DFT (r2SCAN) gives As6Mo2SnSr (space group P-1, No. 2) a magnetic moment per atom of 0.00 μ_B/atom.
DFT (r2SCAN) predicts that LaCoC (space group P21/c) has a magnetic moment per atom of 0.00 μ_B/atom.